First-principles data

Formula	System	Theory	Remark	Result
aqueous cleavage of the B-O bond of B(OH)2-OSi(OH)3 (a cluster model of borosilicate glass) by HO2⁻ (keeping its O-O bond)	3 further explicit waters, etchant at 1 mol/L, associative path	ωB97M-V/C-PCM//B3LYP-D4	this method missed its lab check	free energy of the pre-reaction complex with respect to the isolated reactants at 25 °C -22.4 kJ mol⁻¹; ΔG_TS1 relative to the sum of the isolated reactants (B–O bond making, T = 25 °C) -2.9 kJ mol⁻¹; Gibbs energy of the addition intermediate at 25 °C measured from the isolated reactants -43.3 kJ mol⁻¹; G_rel(TS2) at 25 °C (B–O bond rupture, isolated reactants = 0) 5.0 kJ mol⁻¹; Gibbs free energy change from the separated reactants to the product complex at 25 °C -10.5 kJ mol⁻¹
reaction in which HCl cleaves the Zr–N bond of Zr(OH)₃-NH₂, a model fragment of an oxidised zirconium nitride surface, in an aqueous medium	3 further explicit waters, etchant at 1 mol/L, its parts already together, a path on which the metal first binds the new group	ωB97M-V/SMD//B3LYP-D4	this method missed its lab check; includes the metal's uptake of water; the metal may hold too few waters	free energy of the pre-reaction complex with respect to the isolated reactants at 25 °C -145.4 kJ mol⁻¹; ΔG_TS1 relative to the sum of the isolated reactants (Zr–Cl bond making, T = 25 °C) -108.8 kJ mol⁻¹; relative free energy of the pre-cleavage intermediate carrying a new non-aqua ligand on the metal (25 °C, sum of isolated reactants set to zero) -143.5 kJ mol⁻¹; G_rel(TS2) at 25 °C (Zr–N bond rupture, isolated reactants = 0) -87.0 kJ mol⁻¹; Gibbs free energy change from the separated reactants to the product complex at 25 °C -137.0 kJ mol⁻¹
the aqueous cleavage of the Si-O bond of SiF2-O in the ring SiF2O(SiH2O) (a cluster model of strained SiO2) by HF2⁻	3 further explicit waters, etchant at 1 mol/L, associative path	DLPNO-CCSD(T)/CBS//B3LYP-D4 plus ωB97M-V/SMD solvation	this method missed its lab check	free energy of the pre-reaction complex with respect to the isolated reactants at 25 °C 26.8 kJ mol⁻¹; free-energy difference at 25 °C (first intermediate, an adduct, minus separated reactants) -26.3 kJ mol⁻¹; G(TS2, 2 H transfers) − G(separated reactants) at 25 °C -22.0 kJ mol⁻¹; G(INT2, adduct) − G(separated reactants) at 25 °C -47.0 kJ mol⁻¹; Gibbs energy of the third transition state relative to the separated reactants (Si-F forms, Si-O breaks and 4 H transfers, 25 °C) -2.8 kJ/mol; Gibbs free energy change from the separated reactants to the product complex at 25 °C -147.5 kJ mol⁻¹
Si–Si bond rupture on H₂O attack in aqueous medium (silicon represented by the cluster Si(SiH₃)₂(OH)–SiH₃)	3 further explicit waters, in pure water, associative path	ωB97M-V/SMD//B3LYP-D4	this method missed its lab check	free energy of the pre-reaction complex with respect to the isolated reactants at 25 °C 12.5 kJ mol⁻¹; G_rel of the 1st TS (Si–O formation with 2-fold H transfer, 25 °C, separated reactants as reference) 94.5 kJ mol⁻¹; Gibbs energy of the addition intermediate at 25 °C measured from the isolated reactants 94.5 kJ mol⁻¹; G(TS2) − G(separated reactants) for Si–Si breaking with 2 H transfers at 25 °C 105.1 kJ mol⁻¹; Gibbs free energy change from the separated reactants to the product complex at 25 °C -77.0 kJ mol⁻¹